First-principles data

* (101)-oriented α-cristobalite SiO2 with a single-silanol surface concentration of 4.9 × 10¹⁴ cm⁻², O atom (in C2H8NOSi; bonded to H and Si; accepting an H bond from O, donating an H bond to O) of the adsorbed product of the step O-SiH(NMe2)2* + H2O → O-SiH(NMe2)(OH)* + HNMe2 (earlier: SiH(NMe2)3 binds at O-H and loses NMe2 as HNMe2), coverage 0.61 per nm²: PBEsol ΔSCF on r2SCAN+rVV10 geometries (remark: its lab check passed, but had no case like this; the product may have lower forms) O 1s XPS binding energy referred to the vacuum level of the surface before adsorption and calibrated to a single measured peak 538.34 eV, O 1s core-level shift with respect to the substrate line 0.40 eV